Crystal & Space group & System & Method & Calculated band gap E_g [eV] \\
\hline
NbRuC & P4/nmm, No. 129 & - & r2SCAN & 0.00 \\
NbV2Ga3F18 & P-1, No. 2 & - & WC & 0.76 \\
BaRh2Zn & R-3m, No. 166 & (11-20) slab, 11.1 Å film & r2SCAN & 0.00 \\
La2SnI2 & P-3m1, No. 164 & freestanding sheet, 3 layers & HSE06+D3 & 0.52 \\